Computed values

MgMnCu2N (P4/mmm, no. 123)
functional: MACE-MPA-0 (machine-learned potential)
remark: not the ground state
elastic constant C44: 54.20 GPa
Poisson's ratio (Hill average): 0.322
longitudinal speed of sound in a polycrystal: 5.417 km/s
transverse speed of sound in a polycrystal: 2.777 km/s
elastic Debye temperature: 398.6 K

K2H4CoTe2O10 (P-1, no. 2)
functional: N12
mean electron mass: 1.49 m_e

Re3HfS4Te4 (R3m, no. 160)
functional: BEEF-vdW
density of states within about 0.4 eV of the Fermi level: 0.459 states/eV per atom

ZrCr3Al2C2 (P3m1)
functional: DFT (r2SCAN)
volume: 12.4 Å³/atom